First-principles data

Compound; Space group; Method; Remark; Result
tetragonal CsCaH2F; P4/mmm, tetragonal; DFT (PBEsol); -; "lowest optical phonon frequency at Γ (imaginary shown as negative) 90.49 cm-1; relative permittivity εr (electronic contribution, averaged over directions) 3.208; direction-averaged n(0) 1.791; extraordinary minus ordinary refractive index -0.008"
Hf2Nb5VS12; P1; LAK; doubtful: it includes the strain energy of another functional's geometry; mixing energy relative to HfNb3S6 and HfV3S6 in the R-3 structure 3.476 meV atom⁻¹
tetragonal TiRuCN; I-4m2, tetragonal; HSE03; -; density of states within about 0.2 eV of the Fermi energy 0.435 states/eV per atom
Ga4Si; I4/m; HSE06 hybrid DFT; -; V/N 17.7 Å³ per atom